Computed values

## TiSi<sub>2</sub>O<sub>6</sub> in the amorphous state, reaction Ti-O + NH3 → Ti-NH2 + H-O of one molecule with one Ti-O bond, at one 1.79 Å bond picked as typical, with the attacked Ti bonded to 4 O, and the leaving O to 1 Si and 1 Ti at an angle of 129° to the bond, with the molecule beside it, before it reacts
r2SCAN+rVV10 results
remark: a learned potential made the glass; other bonds change too
attacked-Ti Bader charge: 2.31 e
Bader charge q(O) of the leaving atom: -1.39 e
q<sub>Bader</sub>(N of the molecule): -1.25 e
partial charge (Bader) on the transferred H: 0.44 e